{"formula": "the gas-phase reaction Si(nPr)(OMe)3 + H2O → Si(nPr)(OH)(OMe)2 + MeOH", "xc": "PBE0-D3(BJ)", "remark": "not checked against measurements; the barrier from the reactants' complex may be much higher", "ΔH‡ (298 K), one step, relative to separated reactants [kJ/mol]": 88.4, "ΔS^‡ of the elementary step at 298 K and 1 bar, vs. separated reactants [J/(mol K)]": -187}